Simulation summary

BiSb3Te4Y8 (R-3m) by r²SCAN+rVV10 → states at Fermi level with spin-orbit coupling 0.38 per eV per atom
Tl2InPaTe4 (P2/m) by r²SCAN+rVV10 → states at Fermi level with spin-orbit coupling 0.37 per eV per atom
AuBaIn5 (P4/mmm) by DFT (r2SCAN) → states at Fermi level with spin-orbit coupling 0.44 per eV per atom
Nb8Pt2Ta3 (P-1) by DFT (r2SCAN) → states at Fermi level with spin-orbit coupling 0.77 per eV per atom, cohesive energy with spin-orbit coupling 6.67 eV/atom